DFT results

tetragonal ordered Rh2ZnSn0.5Si0.5 [P4/mmm], Sb substituting for Sn, on 1 of 4 sublattice sites by r2SCAN+D3(BJ) → mean density of states in a window of roughly ±0.4 eV centred on EF 0.299 states/eV per atom
LaRhPdGa2 [I-4m2], Au substituting for Pd, 1 in 5 by HSE06 → mean density of states in a window of roughly ±0.4 eV centred on EF 0.468 states/eV per atom
orthorhombic NbPdSi [Pnma], Li substituting for Si, doped with 25% lithium by rev-vdW-DF2 → mean density of states in a window of roughly ±0.4 eV centred on EF 0.564 states/eV per atom
elemental iron (Fe), (0001) thin film, thickness t ≈ 8 Å by LDA+SOC (remark: doubtful) → E_vac − EF 5.54 eV
Y3Al2S6 [C2/m] by PET-MAD-S 1.6 (machine-learned potential) → volume per atom 20.7 Å^3/atom
orthorhombic Cu2BiSbS2F4 [Amm2] by r²SCAN (remark: doubtful: the cell and its end members may not have kept one structure) → enthalpy of mixing ΔH_mix from the Cmcm end members CuBiSF2 and CuSbSF2 6.562 meV atom⁻¹
monoclinic ordered MgSiP1.5As0.5 [C2], Bi substituting for As, on 1 of 8 sublattice sites by r²SCAN → unit-cell edge length a 11.80 Å, lattice parameter b 5.764 Å, lattice parameter c 5.815 Å, average distance from the dopant site to its 4 nearest neighbors 2.695 Å, relative variation of the volume per atom 1.013 %
tetragonal CrPd14Ag [P4/mmm], In substituting for Pd (site 1 of 5), on 1 of 28 sublattice sites by WC → mean density of states in a window of roughly ±0.4 eV centred on EF 1.270 states/eV per atom, spin polarization P close to the Fermi level 18.13 %, largest local magnetic moment (spin contribution) 2.923 μ_B
tetragonal ordered MgS0.2Te0.8(100) surface [I-4m2], 9.0 Å thick layer by r²SCAN (remark: doubtful: the cells may differ in a second way, such as a distortion that only some of them made, so their differences needn't come from the stated change) → surface energy γ 0.39 J/m^2
ScNiZnAl [Imm2] by r²SCAN → B0 120 GPa
monoclinic Cu2CdSnS2Se2 [C2], Br substituting for Se, on 1 of 8 sublattice sites by LDA (remark: doubtful: it includes the strain energy of another functional's geometry) → ΔE_sub 0.11 eV
Al2PN [Cm], (010) surface, 15.6 Å film by PBEsol+D3 → electron affinity χ 3.13 eV